Computed values

1. Ti5Mo (P-1), (110) surface, 5.3 Å film: EAM (force field) surface energy per unit area 1.6 J/m^2
2. LaTa₂Ru₃ (P4/mmm): PET-OMAD-S (machine-learned potential) cell volume per atom 18 A^3/atom
3. CrSnO₂ (R3̄m), neutral Sn vacancy defect (VSn), 28-atom supercell: HSE06 hybrid DFT density of electronic states g(E) within roughly 0.4 eV on either side of the Fermi level 0.080 states/eV per atom, spin polarisation near the Fermi level 4.72 %, total spin moment per cell 20.9 μ_B, max. atomic spin moment ms 2.668 μ_B
4. PdAuCu₃(001) slab (C2/c), slab thickness = 4.3 Å: r2SCAN meta-GGA surface energy per unit area 1.4 J/m^2
5. SrGaSiH (P3m1), (11-20) surface, 4.2 Å film: HSE06 hybrid DFT IP 4.1 eV
6. OsO₂Cl₂ (I4/mmm), 2D form, number of layers: 2: r²SCAN+D3(BJ) (remark: doubtful) total magnetic moment per atom 0.2 Bohr magnetons per atom
7. Au₃In₄Sb₂(100) slab (Immm), slab thickness = 9.3 Å: GGA-PBEsol surface energy per unit area 0.6 J/m^2
8. Fe₂PdAl₂B₂ (Cmmm): GGA-PBEsol computed band gap 0.0 eV
9. MoSn3S4Te4 (Cm): MVS density of electronic states g(E) within roughly 0.4 eV on either side of the Fermi level 0.443 states/eV per atom
10. BaAuP (P-3m1), neutral P vacancy, 54-atom cell: r2SCAN meta-GGA density of electronic states g(E) within roughly 0.4 eV on either side of the Fermi level 0.214 states/eV per atom
11. Ti2Mo3Si3 (C2/c): GGA-PBEsol density of electronic states g(E) within roughly 0.4 eV on either side of the Fermi level 0.632 states/eV per atom
12. Sc₂CoSiGe(010) slab (C2/m), slab thickness = 7.8 Å: GAM (remark: doubtful: it includes the strain energy of another functional's geometry) surface energy per unit area 2.1 J/m^2
13. La₃MnGaS₇ (P6₃), neutral O in an interstitial position (Oᵢ), supercell size: 24 atoms, reference: pure elements: r2SCAN meta-GGA (remark: not the ground state) E_f -0.7 eV
14. ZrPdSb(001) slab (Pnma), slab thickness = 4.0 Å: PET-OMAD-S (machine-learned potential) surface energy per unit area 1.4 J/m^2
15. Sr₃TiFe₂O₉ (P3̄m1), Ru substituting for Fe (RuFe), site fraction 1/6: r²SCAN-L density of electronic states g(E) within roughly 0.4 eV on either side of the Fermi level 0.270 states/eV per atom, spin polarisation near the Fermi level 15.43 %, total spin moment per cell 21.04 μ_B, max. atomic spin moment ms 3.592 μ_B
16. LaPdGeN(100) slab (P4/nmm), slab thickness = 3.9 Å: r²SCAN+SOC computed band gap 0.0 eV
17. rubidium hexafluoroscandate (Fm3̄m): WC (remark: doubtful: it includes the strain energy of another functional's geometry) ΔEf -3.3 eV per atom
18. BaSi2 (P4332), neutral Si interstitial, 24-atom cell, Si-rich: DFT-LDA (remark: doubtful: it includes the strain energy of another functional's geometry) E_f 1.8 eV
19. GaAlAs2 (P3m1), Pb substituting for Ga (site 1 of 3), 1 in 12: r2SCAN meta-GGA substitutional energy 2.0 eV
20. ordered Ge₀.₁₂₅Si₀.₈₇₅ (Pmm2): r²SCAN+rVV10 computed largest energy gap near the Fermi level 0.436 eV, computed electronic gap between occupied and empty levels 0.436 eV
21. akimotoite (magnesium metasilicate) (R3̄), Re substituting for Mg (ReMg), site fraction 1/14: AK13 (remark: doubtful: differences from other cells or methods may come from unequal k-meshes, smearings or other settings) max. atomic spin moment ms 0.911 μ_B
22. GaB4As5 (Imm2), (100) surface, 5.2 Å film: HISS (remark: doubtful: it includes the strain energy of another functional's geometry) surface energy per unit area 1.3 J/m^2
23. Ti₅MnPt₆(001) slab (Immm), slab thickness = 5.9 Å: SevenNet-0 (machine-learned potential) surface energy per unit area 1.5 J/m^2
24. Nb2AuC (R3m), (11-20) surface, 4.7 Å film: HSE06 hybrid DFT (remark: doubtful: it includes the strain energy of another functional's geometry) surface energy per unit area 2.3 J/m^2